Computed values

HfPtAl (space group P-62c) by r2SCAN meta-GGA -> net moment 0.00 μB/atom
CsUBr6 (space group #148) by r²SCAN+rVV10 (remark: the magnetic order is undecided) -> net moment 0.00 μB/atom
Co16Ge7VO32 (space group #215) by HSE06 hybrid DFT (remark: the magnetic order is undecided) -> net moment 0.84 μB/atom
Ag4Zn7In4SnTe16 (space group I-4) by HSEsol -> net moment 0.00 μB/atom
BaLa2In2O7 (space group P42/mnm) by r2SCAN meta-GGA -> net moment 0.00 μB/atom
La15BiMo8O48 (space group #8) by HSE06 hybrid DFT -> net moment 0.00 μB/atom
rhombohedral PbZrO3 (space group R3m) by r2SCAN meta-GGA -> net moment 0.00 μB/atom
Sr4Ca11VO16 (space group #139) by r2SCAN meta-GGA (remark: the magnetic order is undecided) -> net moment 0.09 μB/atom
Cu6ZrO8 (space group #225) by r2SCAN meta-GGA -> net moment 0.00 μB/atom
ZrOS (space group #198) by r2SCAN meta-GGA -> net moment 0.00 μB/atom
Hg2CdTe3 (space group #36) by r²SCAN+rVV10 -> net moment 0.00 μB/atom
LaMgNi2Si2 (space group P-3m1) by r2SCAN meta-GGA -> net moment 0.00 μB/atom